| Compound | Symmetry | System | Method | Remark | Substitution energy E_sub [eV] |
|---|---|---|---|---|---|
| ordered Pb2CdSe1.5Te1.5 | Cm, #8 | In_Pb center (site 2 of 4), 1 in 12 | DFT (LDA) | - | 0.21 |
| MnFePd3Ni3 | P4mm | Ag substituting for Mn, 1 in 4 | WC | doubtful: it includes the strain energy of another functional's geometry | 0.94 |